Crystal, Case, Functional, Remark, Result
H-Si(110) surface with each top Si atom singly terminated, "etch step (*Si)(*SiH)SiF2 + HF(g) + HF(g) → (*SiH)SiF3 + *SiH + HF(g) (HF breaking the Si-Si back bond, with a second HF as the proton's relay; once the site has reacted with 1 HF), 1.25 nm² surface cell", r2SCAN+rVV10, "its k-points omit Γ, so the gap may be too wide", "energy of the highest occupied state of the initial slab, referenced to vacuum -5.50 eV; slab LUMO energy vs. vacuum before the reaction step -3.45 eV; top of the slab's occupied states relative to vacuum at the end of the step, with any evolved gas removed -5.77 eV; lowest unoccupied eigenvalue of the reacted slab, referenced to the vacuum level, with no gas-phase products present -3.66 eV"
amorphous SiO2 with 4.1 OH per nm², "reaction O-H* + SiH3Me → O-SiH2Me* + H2 (first ligand exchange), 1.45 nm² cell", r2SCAN+rVV10, one patch of a glass that a learned potential made, "top of the slab's occupied states referenced to vacuum after the step once any gaseous product has left -7.99 eV; vacuum-aligned lowest empty level of the slab after reaction and purge of any gaseous product -1.79 eV; Δμz per cell (z outward, surface after the step minus surface before, any gaseous product removed) 0.10 e Å"